{"formula": "TaSi2", "sg": "P6222", "xc": "r²SCAN", "remark": "not checked against measurements", "bulk Sharvin conductance per unit area in the [1-210] direction at 300 K [×10¹⁵ S/m²]": 0.373}
{"formula": "OsAl", "sg": "Pm-3m", "xc": "RPBE on rescaled r²SCAN geometries", "remark": "not checked against measurements", "bulk Sharvin conductance per unit area in the [100] direction at 300 K [×10¹⁵ S/m²]": 1.23}